DFT results

PdAu2 (Immm) was studied in DFT (r2SCAN), where its magnetization M equals 0.00 μ_B/atom.

Within DFT (PBEsol), Ni9Ge (P4/m) is found to have a bulk elastic modulus of 225 GPa.

1T-vanadium diselenide (P-3m1) was studied in r2SCAN+D4, where its theoretical energy gap equals 0.00 eV.

Within DFT (r2SCAN), Mn2Au3Si (P6_3/mmc) is found to have a calculated density of 11.92 g/cc, a formation energy ΔE_cp relative to the most competing phases of 114 meV/atom, a crystal binding energy relative to isolated atoms of 3.73 eV per atom and a N(E_F) of 0.32 per eV per atom.

Within DFT (r2SCAN), Mn2Al9 (Cmcm) is found to have a modulus of rigidity of 57 GPa and a Young's modulus of 140 GPa.

Within hybrid DFT (HSE06), Lu3MgZrN5 (Cm) is found to have a bulk modulus K at the HSE06 level of 186 GPa, a shear modulus (HSE06) of 142 GPa and a Young's modulus E from the HSE06 hybrid functional of 340 GPa.

MnFeSe2I (C2/m) was studied in r2SCAN+rVV10, where its atomic volume equals 25.1 A^3/atom.

a SmGdCrNiSi4(010) slab (Pmmn) was studied in DFT (r2SCAN), where its specific surface energy equals 1.48 J/m2.

Within r2SCAN+rVV10, BiSc3O6 (Pcca) is found to have an enthalpy of formation of -3.20 eV per atom.

YAu3P2 (Fd-3m) was studied in r2SCAN+rVV10, where its magnetization M equals 0.00 μ_B/atom.

Sc3MnC4 (Immm) was studied in DFT (PBEsol), where its bulk elastic modulus equals 187 GPa.

Within DFT (r2SCAN), Fe3Te (P6_3/mmc) is found to have a modulus of rigidity of 16 GPa and a Young's modulus of 45 GPa.

Within hybrid DFT (HSE06), CsTaS4 (P2_1) is found to have an atomic volume of 28.9 A^3/atom.

CaLa2IrO6 (R-3) was studied in DFT (r2SCAN), where its atomic volume equals 13.8 A^3/atom.

Hg3(BH4)2Te2 (C2) was studied in r2SCAN+rVV10, where its atomic volume equals 15.7 A^3/atom.

Within DFT (r2SCAN), ZrB3 (R-3m) is found to have a magnetization M of 0.00 μ_B/atom.

Within DFT (r2SCAN), In4WO5 (C2/m) is found to have a calculated density of 6.25 g/cc, a formation energy ΔE_cp relative to the most competing phases of 102 meV/atom, a crystal binding energy relative to isolated atoms of 4.64 eV per atom and a N(E_F) of 0.10 per eV per atom.

Ba2Fe3O7 (I-4) was studied in DFT (r2SCAN), where its enthalpy of formation equals -2.09 eV per atom.

Ti5Ni8Ga3 (Pm-3m) was studied in DFT (PBEsol), where its enthalpy of formation equals -0.50 eV per atom.

FeB2 (iron diboride) (P2_1/m) was studied in DFT (r2SCAN), where its enthalpy of formation equals -0.09 eV per atom.

NiAl3O4(OH)4 (Pmn2_1) was studied in r2SCAN+U, where its bulk elastic modulus equals 147 GPa.

Within DFT (r2SCAN), Sc3AlO6 (R-3) is found to have a calculated density of 3.90 g/cc, a formation energy ΔE_cp relative to the most competing phases of -1 meV/atom and a crystal binding energy relative to isolated atoms of 6.99 eV per atom.

NiAs2S4 (C2/m) was studied in r2SCAN+rVV10, where its enthalpy of formation equals -0.24 eV per atom.

Within DFT (r2SCAN), a Ti4Ni3Sn4(100) slab (P-43m) (another cut, no spin) is found to have a specific surface energy of 1.39 J/m2.

Sb3S4 (Pnma) was studied in r2SCAN+rVV10, where its atomic volume equals 26.4 A^3/atom.

Within DFT (r2SCAN), Ni2Pd6B (Pmmm) is found to have an enthalpy of formation of -0.10 eV per atom.

Within DFT (r2SCAN), Ba3MoOSe4 (Cm) is found to have an atomic volume of 28.6 A^3/atom.

La2CuAlO6 (R32) was studied in hybrid DFT (HSE06), where its magnetization M equals 0.00 μ_B/atom.

Within DFT (r2SCAN), Ti2Zn3Si (Cmmm) is found to have a calculated density of 6.08 g/cc, a formation energy ΔE_cp relative to the most competing phases of 105 meV/atom, a crystal binding energy relative to isolated atoms of 3.40 eV per atom and a N(E_F) of 0.49 per eV per atom.

AuV3O6 (P2/m) was studied in r2SCAN+U, where its enthalpy of formation equals -2.09 eV per atom.

Within DFT (r2SCAN), BaGeIrO6 (P-31c) is found to have a bulk elastic modulus of 106 GPa.

Ni2O(SO4)2·9H2O (P1) was studied in r2SCAN+rVV10, where its enthalpy of formation equals -1.13 eV per atom.